dissociation of adsorbed NH3 into adsorbed NH2 and H on O-precovered Mo(110) (10.7 O atoms per nm²), periodic surface cell of 1.12 square nanometres | harmonic transition-state theory on rev-vdW-DF2 (remark: this method missed its lab check on clean surfaces' barriers; the layer has a lower arrangement that the search missed; the barrier may be too high, as the path starts above the reactants' lowest state; any barrier to entering the layer is left out) | log10 of the unblocked reaction probability per gas-surface encounter at 300 °C (no blocking by the layer): -1.7
dissociation of adsorbed RuO4 into adsorbed RuO3 and O on Si-precovered Ru(0001) (11.8 Si atoms per nm²), periodic surface cell of 1.02 square nanometres | harmonic transition-state theory on r2SCAN+rVV10//rev-vdW-DF2 (remark: the same calculation in rev-vdW-DF2 missed its lab check on clean surfaces' barriers; the layer has a lower arrangement that the search missed; the barrier may be too high, as the path starts above the reactants' lowest state; the saddle has no imaginary mode on a rigid slab; the surface itself rearranges; the layer rearranges into a lower form than its reference; may be too fast, as any rise to the separated fragments isn't counted) | log10 of the reaction probability per gas-surface collision at 300 °C: 0.0